monoclinic gallium sesquioxide, C interstitial (C<sub>i</sub>), charge +1, spin 1/2, about C1 symmetry, nucleus: Ga with 6 O at 1.91 to 2.10 Å, 2.76 Å from the atom with the most spin by PBEsol on HSE06 geometries (remark: this charge is never the stable one; the isotropic part lacks core polarization) => isotropic hyperfine parameter a(⁶⁹Ga) 141 MHz, axial hyperfine coupling constant b of ⁶⁹Ga (with A∥ = a + 2b) 2.68 MHz